Simulation summary

Within HSE06, La4TeS3 (No. 194) is found to have a calculated band-gap energy of 0.00 eV.